Simulation summary

Compound	Symmetry	Method	Result
(XeF$_2$)(IF$_5$)	No. 87	r²SCAN+rVV10	in-plane (ab) electron effective mass 2.7 m₀
Ba$_3$As$_2$P	No. 189	r²SCAN+rVV10	in-plane (ab) electron effective mass 0.94 m₀; electron effective mass m$_e$* along the c direction 0.13 m₀
MoTeSe	No. 160	r²SCAN+rVV10	in-plane (ab) electron effective mass 0.66 m₀; electron effective mass m$_e$* along the c direction 0.55 m₀
Hg2Cd2ZnSe5	I-4m2	r²SCAN+rVV10	in-plane (ab) electron effective mass 0.047 m₀; electron effective mass m$_e$* along the c direction 0.062 m₀
Ca$_3$Al$_2$P$_4$	No. 58	r2SCAN meta-GGA	electron effective mass m$_e$* along the c direction 0.14 m₀; electron effective mass m$_e$* along the b direction 1.2 m₀; electron mass parallel to the a-axis 1.6 m₀
Na$_2$CoAgH$_6$	No. 164	r2SCAN meta-GGA	in-plane (ab) electron effective mass 0.68 m₀; electron effective mass m$_e$* along the c direction 0.50 m₀
TaS$_4$	No. 15	r²SCAN+rVV10	electron effective mass m$_e$* along the b direction 0.25 m₀; electron effective mass at 11° from the normal to the bc plane 1.8 m₀; effective mass of electrons at an angle of 11° to the crystallographic c axis 4.2 m₀
C14H8Cl2CuO4	P21/c	r²SCAN+rVV10	electron effective mass m$_e$* along the b direction 47 m₀